DFT results

Crystal, Case, Method, Remark, Initial-state Ga 1s binding-energy shift (relative to its element's mean in the defect-free film) [eV], Initial-state Ga 1s binding-energy shift (relative to the same atom without the defect) [eV]
amorphous In-Ga-Zn-O (In:Ga:Zn = 2:1:3), "Ga atom (bonded to 4 O; 3.04 Å from the defect) at interstitial H (charge -1; as H on metal; nearest metals Zn at 1.6 Å, Zn at 1.7 Å, Ga at 2.5 Å, Zn at 2.5 Å and Ga at 3.0 Å)", r2SCAN meta-GGA, "not checked against measurements; a learned potential made the glass; usually not the lowest form at this charge; without the cell's charged background, about 0.2 eV higher per unit of positive charge; with the core hole its sign may differ", 0.05, -0.06
amorphous In-Ga-Zn-O (In:Ga:Zn = 1:4:1), "Ga atom (bonded to 4 O; 3.77 Å from the defect) at interstitial H (charge -1; as a hydroxyl; nearest metals Zn at 2.4 Å, Ga at 2.4 Å, Ga at 2.4 Å, Ga at 2.5 Å and Ga at 2.7 Å)", r2SCAN meta-GGA, "not checked against measurements; a learned potential made the glass; metals trap two of the electrons, and in HSE06 such forms are almost never as stable as charge +1; includes a lasting rearrangement of the glass; without the cell's charged background, about 0.2 eV higher per unit of positive charge; with the core hole its sign may differ", -0.09, -0.17
amorphous Ga-Zn mixed oxide with a molar Ga-to-Zn ratio of 2:1, "Ga atom (bonded to 4 O; 2.83 Å from the defect) at an O vacancy (charge +2; the missing O was bonded to 2 Ga and 1 Zn; nearest metals Zn at 1.9 Å, Ga at 2.5 Å, Ga at 2.8 Å, Ga at 2.8 Å and Ga at 3.2 Å)", r2SCAN meta-GGA, "not checked against measurements; a learned potential made the glass; without the cell's charged background, about 0.2 eV higher per unit of positive charge; with the core hole its sign may differ", 0.29, 0.10
amorphous Ga2O3, "Ga atom (bonded to 4 O; 3.97 Å from the defect) at interstitial H (charge -1; as a hydroxyl; nearest metals Ga at 2.4 Å, Ga at 2.6 Å, Ga at 3.0 Å, Ga at 3.4 Å and Ga at 3.4 Å)", r2SCAN meta-GGA, "not checked against measurements; a learned potential made the glass; metals trap two of the electrons; includes a lasting rearrangement of the glass; without the cell's charged background, about 0.2 eV higher per unit of positive charge; with the core hole its sign may differ", 0.47, 0.23
amorphous Ga-Zn oxide (Ga:Zn = 1:1), "Ga atom (bonded to 4 O; 3.14 Å from the defect) at interstitial H (charge -1; as H on metal; nearest metals Zn at 1.7 Å, Zn at 1.7 Å, Ga at 3.1 Å, Ga at 3.2 Å and Ga at 3.4 Å)", r2SCAN meta-GGA, "not checked against measurements; a learned potential made the glass; usually not the lowest form at this charge; without the cell's charged background, about 0.2 eV higher per unit of positive charge; with the core hole its sign may differ", -0.25, -0.17
"InGaZnO4 (amorphous, low density, 5.53 g/cm³)", "Ga atom (bonded to 4 O; 3.05 Å from the defect) at an O vacancy with one H 4.3 Å away (charge +1; as H on metal; the missing O was bonded to 3 Ga and 1 Zn; the metals nearest to the vacant site are Ga at 2.1 Å, Zn at 2.2 Å, Ga at 2.4 Å, Ga at 2.5 Å and Ga at 3.1 Å)", r2SCAN meta-GGA, "not checked against measurements; a learned potential made the glass; the structure isn't a minimum in HSE06; without the cell's charged background, about 0.2 eV higher per unit of positive charge; with the core hole its sign may differ", 0.28, 0.15
amorphous In-Ga mixed oxide with a molar In-to-Ga ratio of 1:5, "Ga atom (bonded to 4 O; 2.87 Å from the defect) at an O vacancy holding one H (charge +1; as H on metal; the missing O was bonded to 1 In and 2 Ga; nearest metals Ga at 1.6 Å, In at 2.3 Å, Ga at 2.7 Å, Ga at 2.9 Å and Ga at 3.2 Å)", r2SCAN meta-GGA, "not checked against measurements; a learned potential made the glass; includes a lasting rearrangement of the glass; without the cell's charged background, about 0.2 eV higher per unit of positive charge; with the core hole its sign may differ", 0.16, 0.38
amorphous Ga-Zn mixed oxide with a molar Ga-to-Zn ratio of 5:1, "Ga atom (bonded to 5 O; 2.59 Å from the defect) at an O vacancy (charge +2; the missing O was bonded to 3 Ga; nearest metals Ga at 2.6 Å, Ga at 2.7 Å, Ga at 2.8 Å, Ga at 3.0 Å and Ga at 3.4 Å)", r2SCAN meta-GGA, "not checked against measurements; a learned potential made the glass; without the cell's charged background, about 0.2 eV higher per unit of positive charge; with the core hole its sign may differ", 0.55, 0.23
amorphous In-Ga mixed oxide with a molar In-to-Ga ratio of 1:2, "Ga atom (neighbours O at 1.87, 1.96, 1.97 and 2.00 Å; H at 1.70 Å; nearest metal Ga at 3.04 Å; 1.7 Å from the defect) at an O vacancy holding one H (charge -1; as H on metal; the missing O was bonded to 3 In and 1 Ga; nearest metals Ga at 1.8 Å, In at 2.2 Å, In at 2.4 Å, In at 2.7 Å and Ga at 2.8 Å)", r2SCAN meta-GGA, "not checked against measurements; a learned potential made the glass; metals trap two of the electrons, and in HSE06 such forms are almost never as stable as charge +1; includes a lasting rearrangement of the glass; without the cell's charged background, about 0.2 eV higher per unit of positive charge; with the core hole its sign may differ", 0.56, 0.25
amorphous In-Ga mixed oxide with a molar In-to-Ga ratio of 2:1, "Ga atom (bonded to 4 O; 2.96 Å from the defect) at an O vacancy holding two H (charge 0; as two H on metals; the missing O was bonded to 2 In and 2 Ga; nearest metals Ga at 2.0 Å, Ga at 2.0 Å, In at 2.6 Å, In at 2.6 Å and Ga at 3.5 Å)", r2SCAN meta-GGA, not checked against measurements; a learned potential made the glass; with the core hole its sign may differ, -0.26, -0.16
amorphous In-Ga mixed oxide with a molar In-to-Ga ratio of 1:1, "Ga atom (bonded to 4 O; 3.71 Å from the defect) at an O vacancy holding two H (charge +2; as one H on metal and a hydroxyl; the missing O was bonded to 2 In and 1 Ga; nearest metals Ga at 1.8 Å, In at 2.3 Å, In at 2.9 Å, In at 3.7 Å and Ga at 3.7 Å)", r2SCAN meta-GGA, "not checked against measurements; a learned potential made the glass; without the cell's charged background, about 0.2 eV higher per unit of positive charge; with the core hole its sign may differ", -0.14, -0.06
amorphous In-Ga-Zn oxide (In:Ga:Zn = 1:2:1), "Ga atom (neighbours O at 1.83, 1.84, 1.87 and 1.92 Å; nearest metal In at 3.09 Å; 3.19 Å from the defect) at an O vacancy (charge +2; the missing O was bonded to 1 In, 2 Ga and 1 Zn; nearest metals In at 2.2 Å, Ga at 2.3 Å, Ga at 2.3 Å, Zn at 2.4 Å and Ga at 3.2 Å)", r2SCAN meta-GGA, "not checked against measurements; a learned potential made the glass; includes a lasting rearrangement of the glass; without the cell's charged background, about 0.2 eV higher per unit of positive charge; with the core hole its sign may differ", 0.63, 0.47
amorphous Ga-Zn mixed oxide with a molar Ga-to-Zn ratio of 1:5, "Ga atom (bonded to 4 O; 3.51 Å from the defect) at an O vacancy holding one H (charge -1; as H on metal; the missing O was bonded to 4 Zn; nearest metals Zn at 1.9 Å, Zn at 2.0 Å, Zn at 2.1 Å, Zn at 2.2 Å and Zn at 3.4 Å)", r2SCAN meta-GGA, "not checked against measurements; a learned potential made the glass; it may ionize in a larger cell; metals trap two of the electrons, and in HSE06 such forms are almost never as stable as charge +1; without the cell's charged background, about 0.2 eV higher per unit of positive charge; with the core hole its sign may differ", -0.35, -0.05
amorphous In-Ga-Zn-O (In:Ga:Zn = 3:1:1), "Ga atom (bonded to 5 O; 2.58 Å from the defect) at interstitial H (charge +1; as a hydroxyl; nearest metals Zn at 2.2 Å, In at 2.4 Å, In at 2.6 Å, Ga at 2.6 Å and In at 2.9 Å)", r2SCAN meta-GGA, "not checked against measurements; a learned potential made the glass; without the cell's charged background, about 0.2 eV higher per unit of positive charge; with the core hole its sign may differ", 0.04, 0.21
amorphous In-Ga-Zn-O (In:Ga:Zn = 2:1:1), "Ga atom (bonded to 5 O; 3.05 Å from the defect) at two interstitial H from a split H2 (charge 0; as one H on metal and a hydroxyl; the metals nearest to either H are In at 1.7 Å, Zn at 2.5 Å, Ga at 2.6 Å, In at 2.6 Å and Ga at 3.0 Å)", r2SCAN meta-GGA, not checked against measurements; a learned potential made the glass; the structure isn't a minimum in HSE06; with the core hole its sign may differ, -0.06, -0.03